{"compound": "Na on Mo's site in amorphous MoN", "system": "mean over sites", "method": "RPBE on r2SCAN geometries", "remark": "not checked against measurements; a learned potential made the glass; only 2 sites gave a value; sites were chosen for an easy hop of the host's atom", "binding energy to a neighbouring Mo vacancy (positive if they attract) [eV]": 0.97}
{"compound": "Zr_Mo substitutional defect in amorphous MoN", "system": "mean over sites", "method": "RPBE on r2SCAN geometries", "remark": "not checked against measurements; a learned potential made the glass; some hops differ from the host atom's; sites were chosen for an easy hop of the host's atom", "binding energy to a neighbouring Mo vacancy (positive if they attract) [eV]": 0.38, "activation energy of the vacancy hop relative to Mo's own (barrier difference less binding) [eV]": -0.85}
{"compound": "Sb_Mo substitutional defect in amorphous Mo2C", "system": "mean over sites", "method": "DFT-r2SCAN", "remark": "not checked against measurements; a learned potential made the glass; some hops differ from the host atom's; sites were chosen for an easy hop of the host's atom", "binding energy to a neighbouring Mo vacancy (positive if they attract) [eV]": 0.62}